Computed values

According to hybrid DFT (HSE06), FeSi (space group F-43m) has a net magnetic moment μ of 1.22 Bohr magnetons per atom. Measurements on FeSi (phase not stated) find a saturation moment per atom of 0.1 μB (5 K, disordered alloy, per Fe atom, magnetisation measurements). At the DFT (PBEsol) level, TaMoCo$_{5}$Pt (space group P4/mmm, No. 123) shows a net magnetic moment μ of 0.17 Bohr magnetons per atom. At the rev-vdW-DF2 level, TiReS4 (space group P-3m1) (at 1 GPa) shows a net magnetic moment μ of 0.00 Bohr magnetons per atom. According to rev-vdW-DF2, VMn$_{3}$Te$_{8}$ (space group R$\bar{3}$m, No. 166) has a net magnetic moment μ of 0.83 Bohr magnetons per atom. According to DFT (LDA), Fe$_{3}$Co$_{2}$PdNi$_{6}$ (space group Pm, No. 6) has a net magnetic moment μ of 1.22 Bohr magnetons per atom. At the WC level, HfMn$_{3}$Ga$_{8}$ (space group P3m1, No. 156) shows a net magnetic moment μ of 0.86 Bohr magnetons per atom. According to DFT (PBEsol), VNi$_{7}$ (space group Fm$\bar{3}$m, No. 225) (biaxially strained by +3% in the (001) plane) has a net magnetic moment μ of 0.20 Bohr magnetons per atom. At the DFT (LDA) level, Ta$_{3}$Nb$_{2}$CrC$_{6}$ (space group P3m1, No. 156) shows a net magnetic moment μ of 0.12 Bohr magnetons per atom. According to DFT (PBEsol), DySH (space group P$\bar{6}$m2, No. 187) has a net magnetic moment μ of 1.66 Bohr magnetons per atom. According to DFT (r2SCAN), Ni6CuGe (space group P-6m2) has a net magnetic moment μ of 0.30 Bohr magnetons per atom. At the DFT (r2SCAN) level, MnCo2In (space group Fm-3m) shows a net magnetic moment μ of 1.45 Bohr magnetons per atom. According to DFT (r2SCAN), BaCoC$_{2}$O$_{6}$ (space group R$\bar{3}$m, No. 166) has a net magnetic moment μ of 0.30 Bohr magnetons per atom.